First-principles data

crystal & system & method & remark & ΔG° at 25 °C [kJ/mol] \\
\hline
aqueous conversion of [WO(H2PO4)2(OH)2(H2O)] (octahedral, singlet, ligand bound by 2 phosphoryl O, protonated at phosphoryl O ×4) to [WO2(H2PO4)(H3PO4)(OH)(H2O)] (octahedral, singlet, ligand bound by 2 phosphoryl O, protonated at phosphoryl O ×5) & balanced by liquid water; ligand, in any protonation state: phosphate & ωB97M-V/SMD//B3LYP-D4 with 12 explicit outer waters and a learned potential's vibrations & not checked against measurements; unsure by about 10 kJ/mol & 13.0 \\